Simulation summary

HSE06 on r²SCAN geometries predicts that an O atom (bonded to 2 In and 1 Ga at 1.81 to 2.10 Å) in amorphous InGaZnO4 (defect-free, quenched sample 8) (remark: such values missed their lab check; a learned potential made the glass) has a ¹⁷O NMR quadrupolar coupling parameter C_Q of 5.89 MHz.